With PBE+D3(BJ), we obtain for a sheet of In2TeSe (remark: doubtful) an ionization energy of 5.45 eV.